{"compound": "ordered In0.5Al0.5P", "space_group": "P-4m2", "system": "Ni interstitial (Ni(i))", "method": "r2SCAN with HSE06 band edges", "remark": "a lower state may be missing; a further charge may be stable", "lowest stable charge [e]": 0.00}
{"compound": "3R-MoS2", "space_group": "R3m", "system": "Pt on Mo's site", "method": "r2SCAN+rVV10 with HSE06 band edges", "remark": "a charge may not be stable", "lowest stable charge [e]": -2}
{"compound": "zincblende ZnS", "system": "Cr interstitial (Cr(i))", "method": "r2SCAN with HSE06 band edges", "remark": "a lower state may be missing; a further charge may be stable", "lowest stable charge [e]": 0.00}
{"compound": "anatase TiO2", "space_group": "I41/amd", "system": "Co on Ti's site", "method": "DD-RSH-CAM", "remark": "a charge may not be stable; a further charge may be stable; this method missed its lab check", "lowest stable charge [e]": -3}